- MoWTa₂Se₈ (#44): r2SCAN+rVV10 enthalpy of formation -0.8 eV/atom
- SiSn (Pm-3m): GGA-PBEsol enthalpy of formation 0.4 eV/atom
- YAlPAs (R3m): GGA-PBE enthalpy of formation -0.7 eV/atom
- ordered MnS₀.₅Se₀.₅ (#156): PET-OMat-S (machine-learned potential) (remark: not the ground state) enthalpy of formation -0.4 eV/atom
- Ni₂SbBr (#187): GGA-PBE enthalpy of formation 0.0 eV/atom
- caesium hexafluoronickelate(IV) (#225): r²SCAN (remark: doubtful: it includes the strain energy of another functional's geometry) enthalpy of formation -2.5 eV/atom
- ZnHgMg₂Te₄ (#8): PBE+D3 (remark: doubtful: it includes the strain energy of another functional's geometry) enthalpy of formation -0.5 eV/atom
- InAuI₄ (#164): MACE-MPA-0 (machine-learned potential) (remark: doubtful: it includes the strain energy of another functional's geometry) enthalpy of formation -0.3 eV/atom
- AlGa₅N₆ (#8): GGA-PBEsol enthalpy of formation -0.8 eV/atom
- Ti₂HF (#115): GGA-PBEsol enthalpy of formation -1.1 eV/atom
- NbHf₃O₈ (#25): GGA-PBE enthalpy of formation -3.2 eV/atom
- ordered Si₀.₅Ge₀.₁₂₅Sn₀.₃₇₅ (#3): LDA enthalpy of formation 0.1 eV/atom